Simulation summary

Within PBEsol, the (110) surface of Ge [Ia-3] (9.8 Å film, hydrogen-capped) is found to have a surface formation energy with respect to the bulk and H2 molecules of 0.426 J/m2.
wurtzite SiC (10-10) (d_slab = 10.7 Å, hydrogen termination) was studied in PET-MAD-S 1.6 (machine-learned potential), where its surface formation energy with respect to the bulk and H2 molecules equals 0.088 J/m2.
Within PBEsol, Si (111) (d_slab = 12.6 Å, hydrogen termination) is found to have a surface formation energy with respect to the bulk and H2 molecules of 0.161 J/m2.
Within PET-OMat-S (machine-learned potential), the (001) surface of SiGe [C2/m] (13.4 Å film, hydrogen-capped) is found to have a surface formation energy with respect to the bulk and H2 molecules of 0.259 J/m2.